Computed values

1. FeCo5Ga2 (space group I4/mmm): DFT (r2SCAN) G-modulus 91 GPa, Young's modulus 235 GPa
2. In2 Se1 Sn1 (space group I-42d, #122): DFT (r2SCAN) G-modulus 17 GPa, Young's modulus 45 GPa
3. Ga4SnO8 (space group C2/m): r²SCAN+rVV10 G-modulus 73 GPa, Young's modulus 191 GPa
4. CsCl-type OsSi: DFT (r2SCAN) G-modulus 142 GPa, Young's modulus 372 GPa
5. Ge3 Mg2 O8 (space group C2/m, #12): DFT (r2SCAN) G-modulus 68 GPa, Young's modulus 179 GPa
6. Er1 Ni1 Si3 (space group Cmmm, #65): DFT (r2SCAN) G-modulus 95 GPa, Young's modulus 230 GPa
7. Al5 Nb1 Ti2 (space group I4/mmm, #139): DFT (r2SCAN) G-modulus 83 GPa, Young's modulus 204 GPa
8. ordered PrTe₀.₅S₀.₅ (space group R3m, #160): r²SCAN+rVV10 G-modulus 42 GPa, Young's modulus 106 GPa
9. Ag1 Al1 Mg2 S4 (space group Pmn2₁, #31): r²SCAN+rVV10 G-modulus 20 GPa, Young's modulus 55 GPa
10. Sb2 Sn1 Zn1 (space group I-42d, #122): DFT (r2SCAN) G-modulus 27 GPa, Young's modulus 68 GPa
11. Ag2 Cd1 S1 Sn1 Te3 (space group P1, #1): DFT (r2SCAN) G-modulus 13 GPa, Young's modulus 37 GPa
12. Ga2 O11 V4 (space group P-1, #2): r²SCAN+U G-modulus 97 GPa, Young's modulus 253 GPa
13. ordered Hf₀.₂Zr₀.₈C (space group I4/mmm, #139): DFT (r2SCAN) G-modulus 176 GPa, Young's modulus 423 GPa
14. CdGaSbS (space group R3m): r²SCAN+rVV10 G-modulus 26 GPa, Young's modulus 68 GPa
15. Ir4 Sc5 Si10 (space group P4/mbm, #127): DFT (r2SCAN) G-modulus 65 GPa, Young's modulus 171 GPa
16. N1 Sc3 Zn3 (space group Fd-3m, #227): DFT (r2SCAN) G-modulus 84 GPa, Young's modulus 202 GPa